First-principles data

Formula & Symmetry & System & Method & Remark & Result \\
\hline
tetragonal Cs₂Cd₂AsBr₃ & P-4m2, tetragonal & - & r2SCAN+rVV10 & - & bulk modulus 24 GPa \\
CsK3Lu4Hf4O16 & C2/m & - & DFT (r2SCAN) & - & volume 18 Å³/atom \\
orthorhombic PbHfS₃ & Pnma, orthorhombic & v_S & a hydrogen-like model (on r2SCAN's band mass) & a hydrogen-like estimate & defect's donor level by DD-RSH-CAM, below the conduction-band bottom 0.00 eV; defect's deepest level by DD-RSH-CAM, from the nearer band edge 0.01 eV \\
orthorhombic BaBeH₂F₂ & Pnma, orthorhombic & - & r2SCAN0 & - & calculated least direct gap 6.43 eV; density 4.05 g/cm³; energy above competing phases 34 meV/atom \\
cubic Na₂WO₄ & Fd-3m, cubic & - & DFT (r2SCAN) & - & density 5.20 g/cm³; energy above competing phases -78 meV/atom; cohesive energy 5.41 eV/atom \\
WOsSi & F-43m & - & DFT (r2SCAN) & - & bulk modulus 258 GPa \\
K16Cd8OTe15 & Pmc21 & - & r2SCAN+rVV10 & - & magnetic moment 0.0 μB/atom \\
cubic Ba₂Pa₂O₇ & Fd-3m, cubic & - & r2SCANh & - & formation energy -3.7 eV/atom \\
Pb15Zr16PoO48 & Cm & - & DFT (r2SCAN) & - & magnetic moment 0.0 μB/atom \\
Ba20OTe19 & P-1 & - & DFT (r2SCAN) & - & bulk modulus 28 GPa \\
rhombohedral K₃Ir₉In₃Sn₈ & R-3m, rhombohedral & - & r2SCAN+rVV10 & - & elongation of the equilibrium shape 1; flatness of the equilibrium shape 4.91; share of the equilibrium shape on its main form of face 72 %; mean surface energy of the equilibrium shape 0.40 J/m²; formation energy of a 5 nm particle -0.080 eV per atom \\
hexagonal RbBa₁₁Th₄Au₂₄Zn₈ & P6/mmm, hexagonal & - & DFT (r2SCAN) & - & magnetic moment 0.0 μB/atom \\
rhombohedral FeAl₃O₆ & R3, rhombohedral & (11-20) facet & DFT (r2SCAN) & - & surface energy 2.0 J/m2 \\
rhombohedral Ba₃₁YO₃₁N & R3m, rhombohedral & - & r2SCAN0 & - & density 6.05 g/cm³; energy above competing phases 27 meV/atom \\
Tl3HgCdTa3O14 & C2/c & - & G₀W₀@r2SCAN & - & calculated band gap by G0W0 1.93 eV \\
LuScCu4 & F-43m & - & DFT (r2SCAN) & - & shear modulus 45 GPa; Young's modulus 118 GPa \\
tetragonal MgPd₅Si & P4/mmm, tetragonal & - & DFT (r2SCAN) & - & bulk modulus 155 GPa \\
Th3InN & Pm-3m & (211) surface & DFT (r2SCAN) & - & surface energy 1.3 J/m2 \\
tetragonal Zr₂Ti₅Al₁₃ & P4/mmm, tetragonal & - & DFT (r2SCAN) & - & bulk modulus 111 GPa \\
MnNi & Imma & - & DFT (r2SCAN) & - & root-mean-square Fermi velocity 2.95 10⁵ m/s; plasma frequency along a 3.17 eV; plasma frequency along b 3.00 eV; plasma frequency along c 1.27 eV \\
tetragonal Mg₁₂AsTe₁₀Br & P-42m, tetragonal & - & r2SCAN+rVV10 & - & bulk modulus 38 GPa \\
MgHfZr4N6 & P-3m1 & (10-13) surface & DFT (r2SCAN) & - & surface energy 1.7 J/m2 \\
Ta2Te3 & R-3m & (0001) surface & DFT (r2SCAN) & - & surface energy 0.0 J/m2 \\
tetragonal Na3SbS4 & P-421c & - & DFT (r2SCAN) & - & bulk modulus 23 GPa \\